Calculated properties

| compound | symmetry | method | absolute Raman efficiency of the dominant peak [×10⁻⁹ per cm per sr] | combined scattering efficiency of all Raman-active modes [×10⁻⁹ per cm per sr] |
|---|---|---|---|---|
| antiperovskite Ba3SnO | Pm-3m | r²SCAN+rVV10 | 0 | 0 |